{"compound": "hexagonal CaPbMgCl6", "space_group": "P-6, No. 174", "method": "r²SCAN+rVV10", "formation energy per atom [eV per atom]": -2.0}